Computed values

The band of the O-H stretch of hydrogen-bonded OH bonded to Si (the lower in wavenumber of 2 such; one mode per cell) at the reacting site after the step O-H* + SiMe3(OMe) → O-SiMe2(OMe)* + CH4 on hydroxylated α-cristobalite SiO2(101) (single silanols, 4.9 OH/nm²) (A_cell = 1.6 nm²) was studied in GGA-PBEsol (remark: such values missed their lab check in r2SCAN+rVV10; the product may have lower forms), where its harmonic wavenumber equals 3206 cm-1.